Calculated properties

the oxidation of the Si-Si bond in the silicon cluster model Si(OH)3-SiH3 by H2O2 in aqueous solution (1 further explicit water, etchant at 1 mol/L, multistep oxidation) was studied in LC-ωPBE-D3(BJ)/SMD//B3LYP-D4 (remark: this method missed its lab check), where its effective activation Gibbs energy at 25 °C (maximum rise above the lowest preceding minimum, reactants included) equals 117.3 kJ mol⁻¹ and its log₁₀(k_TST/s⁻¹) per bond (25 °C, [etchant] = 1 M) equals -7.8. The reaction RuCpEt(CO)2 → RuC9H10O2* (in which the surface's Si-N bond parts; RuCpEt(CO)2 = dicarbonyl(cyclopentadienyl)(ethyl)ruthenium) at a full inhibitor layer of acetic acid (bound by AcOH + NH2* → C2H3O2* + NH3; 4.3 per nm²) on a-Si3N4 surface bearing 4.3 NH2 groups and 4.3 NH groups per nm² (supercell area 1.16 nm², p_gas = 10 Pa) was studied in transition-state theory on rev-vdW-DF2//r2SCAN+rVV10 (remark: not checked against measurements; its edge-sharing tetrahedra may be unusually reactive; one patch of a glass that a learned potential made; the product can fall back, so it assumes a further step that takes 1 s; the slab has a lower form; with estimated vibrations), where its base-10 logarithm of the per-site net rate in s⁻¹ at 150 °C, assuming no competing reactions equals -16.4, its base-10 logarithm of the per-site net rate in s⁻¹ at 250 °C, assuming no competing reactions equals -14.2 and its base-10 logarithm of the per-site net rate in s⁻¹ at 350 °C, assuming no competing reactions equals -14.0. Within r2SCAN+rVV10, the etch step (*Si)SiF3 + F2(g) → *SiF + SiF4(g) (F2 breaking the last Si-Si back bond; once the site has reacted with 2 F2) on (111) surface of silicon with one F atop every top-layer Si atom (simulation cell with a 1.15 nm² cross-section parallel to the surface) (remark: not checked against measurements; an adsorbed atom starts beneath the surface; other bonds change too; the product probably lies well above its usual form) is found to have a reaction energy ΔE = E(separated products) − E(separated reactants) of -6.89 eV. Within r2SCAN+rVV10, a C atom (in C5H13O2Si; bonded to 3 H and O; one of 2 alike) of the adsorbed product of the step O-H* + Si(nPr)(OMe)3 → O-Si(nPr)(OMe)2* + MeOH on OH-terminated m-HfO2(-111) (terminal OH: 2.3 nm⁻², bridging OH: 2.3 nm⁻²) (surface coverage 0.76 nm⁻²) (remark: the product may have lower forms) is found to have a r(C-H) of 1.09 Å, a r(C-O) of 1.43 Å and a height h above the top non-H atom of the adsorbate-free slab of 1.4 Å.